DFT results

AuHfTa (P4/nmm, No. 129); HSE06; formation enthalpy -0.35 eV/atom